{"formula": "cubic RhNiAuIn", "sg": "F4̄3m, no. 216", "case": "Ga(Au) center, site fraction 1/8", "xc": "r2SCAN", "density of states N(E) averaged over approximately EF ± 0.4 eV [states/eV per atom]": 0.496}